Calculated properties

Formula & Symmetry & System & Method & G [GPa] & Elastic modulus [GPa] \\
\hline
Be$_3$CrSc$_2$ & P6$_3$/mmc & spin-paired calculation & DFT-r2SCAN & 34 & 91 \\
Al$_2$BeLi & Cmcm & - & DFT-r2SCAN & 51 & 122 \\
Be$_2$CsGeAs$_3$ & Ama2 & - & DFT-r2SCAN & 41 & 100 \\
ordered Ti$_2$Ta$_{0.5}$Nb$_{2.5}$ & P4/mmm & - & DFT-PBE & 18 & 51 \\